formula & symmetry & theory & magnetic moment per atom [μ_B/atom] \\
\hline
lithium metaborate & R-3m & r²SCAN & 0.0 \\